{"formula": "nitrogen incorporated in place of oxygen in an amorphous oxide of In, Ga and Zn in the atomic ratio 5:1:3", "case": "where the host O atom was bonded to Zn at 2.15 Å and to In at 2.07, 2.23 and 2.34 Å", "xc": "DD-PBE0", "remark": "a learned potential made the glass; not checked against measurements, and a related check on crystals missed; a single hole may be bound too weakly; one site in one model; may include the glass's own relaxation", "U_eff [eV]": 0.60}
{"formula": "Mo vacancy near the interface of h-BN on monolayer MoS2", "case": "3.1 Å into monolayer MoS2 from interface 2, site bonded to 6 S", "xc": "TASK", "remark": "one site in one model; the carrier is trapped on other atoms nearby; not converged with the cell's size; a broken-symmetry spin state; the same calculation in HSE06 missed its lab check", "effective electron correlation energy, U_eff, of the defect in charge state +1 [eV]": 0.41, "effective electron correlation energy, U_eff, of the defect in charge state 0 [eV]": 0.79, "effective electron correlation energy, U_eff, of the defect in charge state -1 [eV]": 0.74, "effective electron correlation energy, U_eff, of the defect in charge state -2 [eV]": 0.92}
{"formula": "vacant N site near the junction of Si3N4 with the (001) surface of Si", "case": "site in the amorphous Si3N4 film, 2.1 Å off interface 1, CN = 3 (Si)", "xc": "hybrid DFT (HSE06)", "remark": "one site in one model; this method missed its lab check", "effective electron correlation energy, U_eff, of the defect in charge state 0 [eV]": 0.77}
{"formula": "C vacancy near the interface of SiO2 on 4H-SiC(11-20)", "case": "0.8 Å into the 4H-SiC from interface 2, at a site bonded to 1 O + 3 Si", "xc": "TASK", "remark": "one site in one model; a charge may be bound only by the small cell; an unsure charge correction; the same calculation in HSE06 missed its lab check", "effective electron correlation energy, U_eff, of the defect in charge state -2 [eV]": -3.38}